Calculated properties

- Ti3Co8ZnSi4 (space group Pm-3m): r2SCAN meta-GGA ρ 7.19 g/cm³, signed distance to the hull of all other phases (positive above) 14 meV/atom, cohesive energy of the solid 5.07 eV/atom, D(E_F) 0.22 per eV per atom
- β-KrF2 (space group P4_2/mnm, no. 136): HSE06 hybrid DFT computed minimum direct band gap 5.14 eV